Task: estimate the PET-MAD-S 1.6 (machine-learned potential) result for antifluorite Mg2C ((001) biaxial strain, ε∥ = -2.25%, ε⊥ = 0).
Answer: E_strain 12.15 meV per atom and mean in-plane stress (negative in compression) -6.749 GPa

Q: What does GFN1-xTB (tight binding) give for orthorhombic ordered Sn0.1Ge0.3Si0.6 in Imm2 (+0.75% shear deformation between [001] and [010])?
A: The E_strain is 0.170 meV per atom and the shear stress component is 0.309 GPa.

Task: estimate the PET-OMAD-S (machine-learned potential) result for trigonal Ga3B3As4Bi2 in P3m1 (uniaxially strained by +4.5% along [11-20]).
Answer: E_strain 13.21 meV per atom and σ (uniaxial, tension positive) 4.524 GPa

Q: What does rev-vdW-DF2 give for triclinic PtSCl2 in P-1 ((100) plane strained biaxially by -1.2%)?
A: The E_strain is 0.767 meV per atom and the mean in-plane stress (negative in compression) is -0.361 GPa.